DFT results

- ZrWO4 (Pc, #7): PBE average distance from the W site to its 7 nearest neighbors 2.092 Å